DFT results

- MoSi2-type AlAu2 (I4/mmm, #139), +1.6% strain along [110], no Poisson relaxation: r²SCAN (remark: without LO-TO splitting) highest zone-center phonon frequency 193 cm-1
- GaInO7Zn4 (P63/mmc, #194), ε_biax = -1.2% in the (0001) plane: r²SCAN (remark: without LO-TO splitting) highest zone-center phonon frequency 644 cm-1
- Ca4Cu3AuGa2 (Cm), +2% biaxial strain in the (001) plane: PBEsol (remark: without LO-TO splitting) highest zone-center phonon frequency 205 cm-1
- Zr4NiRu (I422): HSE06 (remark: without LO-TO splitting) highest zone-center phonon frequency 206 cm-1
- MoCu4Al3 (P4/mmm), on the lattice of MoRu4Al3: SevenNet-0 (machine-learned potential) (remark: without LO-TO splitting) highest zone-center phonon frequency 277 cm-1
- Au2GeS4Zn (I-42m, #121): SG4 (remark: without LO-TO splitting) highest zone-center phonon frequency 349 cm-1
- As2BaCu4 (Cmmm, #65), ε_biax = -1.2% in the (100) plane: PBEsol (remark: without LO-TO splitting) highest zone-center phonon frequency 259 cm-1
- AlMnMoW (F-43m, #216), at the lattice parameters of WMnFeAl: MACE-MPA-0 (machine-learned potential) (remark: without LO-TO splitting) highest zone-center phonon frequency 419 cm-1